Calculated properties

| Crystal | Space group | System | Theory | Ionization energy [eV] |
|---|---|---|---|---|
| Ba2NCl | R-3m | (10-14) surface, ending in Ba over NCl, from the bulk band edges | r²SCAN+rVV10 | 2.4 |